{"compound": "MgSnO2", "space_group": "P4mm", "method": "LDA", "mean electron mass [electron masses]": 0.46}
{"compound": "GaNaK2As2", "space_group": "Ibam", "system": "-1% biaxial strain parallel to (001)", "method": "SCAN", "mean electron mass [electron masses]": 0.15}
{"compound": "SnMg2GeO6", "space_group": "R3", "method": "r2SCAN", "mean electron mass [electron masses]": 0.33}
{"compound": "Sn8S3Se3Te2", "space_group": "Pm", "method": "revTPSS", "mean electron mass [electron masses]": 0.20}
{"compound": "GeS", "system": "sheet", "method": "r2SCAN+rVV10", "remark": "doubtful", "mean electron mass [electron masses]": 0.18}
{"compound": "Ga4InBN6", "space_group": "P3m1", "method": "PBEsol", "mean electron mass [electron masses]": 0.19}
{"compound": "YSc3B2N6", "space_group": "Cm", "method": "r2SCAN+rVV10", "mean electron mass [electron masses]": 1.29}
{"compound": "SnSSe", "space_group": "C2", "method": "PBEsol", "mean electron mass [electron masses]": 0.33}
{"compound": "Hf2ZrS6", "space_group": "C2/m", "method": "LDA", "remark": "doubtful", "mean electron mass [electron masses]": 0.53}
{"compound": "Sc2GeSiO7", "space_group": "Cm", "system": "+0.8% biaxial strain parallel to (001)", "method": "r2SCAN+rVV10", "mean electron mass [electron masses]": 2.08}
{"compound": "NbTlO4", "space_group": "Cmmm", "method": "PBEsol", "mean electron mass [electron masses]": 0.32}
{"compound": "TlF", "space_group": "Fm-3m", "method": "rVV10", "mean electron mass [electron masses]": 0.27}
{"compound": "GeC7", "space_group": "P-43m", "system": "(001) biaxial strain, ε_∥ = +1%, ε_⊥ = 0", "method": "PBE", "mean electron mass [electron masses]": 0.43}
{"compound": "Sr2ZrSnO6", "space_group": "P4/m", "method": "LDA", "mean electron mass [electron masses]": 0.45}
{"compound": "In8P7As", "space_group": "Cm", "method": "PBE", "mean electron mass [electron masses]": 0.03}
{"compound": "Ti2HfSiO8", "space_group": "Pmmm", "system": "under 5 GPa", "method": "PBEsol", "mean electron mass [electron masses]": 0.93}